DFT results

CsH in Pm-3m / GGA-PBEsol / mean electron mass 0.37 electron masses
hexagonal ordered WSe$_{1.5}$Te$_{0.5}$ in P$\bar{6}$m2 / r2SCAN+rVV10 (remark: doubtful) / mean electron mass 0.46 electron masses
MgZnO2 in I-42d, +1.5% biaxial strain in the (001) plane / r2SCAN-L / mean electron mass 0.29 electron masses
rhombohedral Al$_5$GaInP$_7$ in R3m, +2% (0001) biaxial strain / GGA-PBEsol / mean electron mass 0.35 electron masses
SC16 AlAs, in the GaAs lattice / GGA-PBEsol / mean electron mass 0.05 electron masses [experiment: unstrained AlAs (F-43m): electron mass = 0.35 m_e (density-of-states, approximate)]
tetragonal InCd$_2$KS$_4$ in I$\bar{4}$2m / r²SCAN (remark: doubtful: it relaxed to a cell whose proportions differ from the given one's by over 8%) / mean electron mass 0.18 electron masses
InVO4 in Cmcm / r²SCAN (remark: doubtful) / mean electron mass 2.22 electron masses
monoclinic HfSi$_3$O$_8$ in C2/m / GGA-PBEsol / mean electron mass 0.86 electron masses
tetragonal CdZnSr$_4$Si$_4$O$_2$S$_{12}$ in P$\bar{4}$, uniaxial [100] strain of +2% / r2SCAN+D3(BJ)-ATM / mean electron mass 0.40 electron masses
monoclinic CH$_3$F in P2$_1$/c / HSE06+D3(BJ) / mean electron mass 1.03 electron masses
triclinic C$_{20}$H$_{14}$N$_2$ in P$\bar{1}$, pressurized to 2 GPa / non-SCC DFTB+LJ (tight binding) (remark: doubtful) / mean electron mass 7.43 electron masses
trigonal GaSF in P3m1, pressurized to 0.5 GPa / vdW-DF2 / mean electron mass 0.27 electron masses
monoclinic SiSe$_2$ in C2/c / r²SCAN / mean electron mass 0.45 electron masses
AgHF2 in P63/mmc, +1.6% biaxial strain in the (0001) plane / MS1 / mean electron mass 0.58 electron masses
KInPo in P21/m / MVS / mean electron mass 0.20 electron masses
orthorhombic HgCdCu$_4$Cl$_8$ in Amm2, in the Cu$_4$CdHgBr$_8$ lattice / SCAN+rVV10 / mean electron mass 0.32 electron masses
triclinic C$_3$H$_6$N$_8$ in P$\bar{1}$ / r2SCAN+D3(BJ) (remark: doubtful) / mean electron mass 4.17 electron masses
Sr3V2O8 in C2 / r²SCAN (remark: doubtful) / mean electron mass 2.26 electron masses
rhombohedral Al$_3$Ga$_4$PAs$_6$ in R3m / r²SCAN / mean electron mass 0.09 electron masses
orthorhombic TaYN$_2$O in Pmc2$_1$, pressurized to 10 GPa / r²SCAN / mean electron mass 1.14 electron masses
orthorhombic C$_6$H$_2$Cl$_2$N$_2$O in P2$_1$2$_1$2$_1$ / DFT-LDA / mean electron mass 4.56 electron masses
Sn3CdS4 in P-43m / r²SCAN / mean electron mass 0.35 electron masses
monoclinic WCaSe$_4$ in P2/c / mBEEF (remark: doubtful: the gap is so narrow that the bands may be inverted) / mean electron mass 1.45 electron masses
K4AuI2Cl in Imma / r²SCAN / mean electron mass 0.77 electron masses